tetragonal RuPdAl₂ (space group P4/mmm), (001)-oriented surface, terminated by a half layer of Pd, with Al beneath by r2SCAN => mean tensile surface stress (τ_11 + τ_22)/2 1.4 N/m
InZr4N3 (space group P63/mmc), (10-10) surface, ending in In (out of InZr2N2) over 2 Zr (out of Zr4N2), 2 N (out of InZr2N2), InZr2 (out of InZr2N2), Zr2N2 (out of Zr4N2), Zr2N2 (out of InZr2N2) and InZr2N2 by r2SCAN => mean tensile surface stress (τ_11 + τ_22)/2 3.5 N/m
BaAg2SiS4 (space group I222), (010) surface, ending in 2 S over BaAg2Si by r2SCAN => mean tensile surface stress (τ_11 + τ_22)/2 0.9 N/m
hexagonal ScS (space group P6₃/mmc), (101̄0)-oriented surface, terminated by S (out of Sc₂S), with 2 Sc (out of Sc₂S) and 2 S beneath by r2SCAN => mean tensile surface stress (τ_11 + τ_22)/2 0.9 N/m
cubic Co₃CdN (space group Pm3̄m), (111)-oriented surface, terminated by a half layer of N, with Co₃Cd beneath by r2SCAN => mean tensile surface stress (τ_11 + τ_22)/2 2.0 N/m
tetragonal Nb₅Ni₄P₄ (space group I4/m), (110)-oriented surface, Ni-terminated, with NbNiP beneath by r2SCAN => mean tensile surface stress (τ_11 + τ_22)/2 -0.2 N/m
YPt2Si2 (space group P4/nmm), (112) surface, ending in PtSi over Y2Pt2Si2 by r2SCAN => mean tensile surface stress (τ_11 + τ_22)/2 2.1 N/m
hexagonal MgGa₂ (space group P6₃/mmc), (0001)-oriented surface, terminated by a half layer of Mg, with Ga beneath by r2SCAN => mean tensile surface stress (τ_11 + τ_22)/2 0.8 N/m